[vdW-DF2] C14 CaMg2: formation energy = -0.14 eV/atom [observed: formation enthalpy -40.2 kJ/mol, or -0.139 eV/atom (Laves phase, 298 K, Sn solution calorimetry)]
[r2SCANh] chalcopyrite AgInS2 (space group I-42d): lattice constant a = 5.897 Å, lattice constant c = 11.304 Å [observed: a = 5.828, c = 11.19 Å (chalcopyrite, L.T., 298 K)]
[BLYP] zincblende BSb: calculated least direct gap = 2.01 eV
[HSE06] ZnBr2 (space group I41/acd) (remark: it relaxed far from the starting structure): calculated band gap = 4.86 eV